First-principles data

We ran HISS on the Ga-for-In substitution with H introduced near the bixbyite In₂O₃(001)/amorphous Al₂O₃ heterointerface (depth into In₂O₃ (bixbyite) from interface 1: 3.7 Å) (remark: one site in one model; shallow levels aren't counted) and found that its energetically favoured charge state throughout the energy gap of In₂O₃ in the bixbyite structure is 1 e.